Computed values

Crystal	Space group	Functional	Result
EuAl$_{2}$AmO$_{6}$	Imm2	HSE06	calculated least direct gap 1.32 eV
Nb$_{6}$FeRu	I4/mmm	r2SCAN	volume 17 Å³ per atom
Ba$_{2}$Pd$_{2}$As	C2/m	r²SCAN+rVV10	volume 28 Å³ per atom
CaLaPdAg	F-43m	r2SCAN	mean Bader charge (Ca) 1.32 e; mean Bader charge (La) 1.38 e; mean Bader charge (Pd) -1.54 e; mean Bader charge (Ag) -1.16 e
La$_{6}$AlSi$_{2}$	Immm	r2SCAN	nearest neighbours (Si–Si) 2.37 Å; nearest neighbours (La–Si) 3.08 Å; nearest neighbours (La–Al) 3.26 Å
GaGeAsS	P3m1	r²SCAN+rVV10	bulk modulus 34 GPa
C$_{2}$H$_{8}$FN$_{4}$O$_{4}$P	Cc	r²SCAN+rVV10 shifted to the HSE06 gap	refractive index at long wavelengths 1.58; electronic permittivity 2.51; refractive index at 589 nm 1.60; birefringence at long wavelengths 0.157; birefringence at 589 nm 0.166; Abbe number 52
TaRu2	Pnma	r2SCAN	states at the Fermi level per eV per atom of its element (Ta 5d) 0.28; states at the Fermi level per eV per atom of its element (Ru 4d) 0.68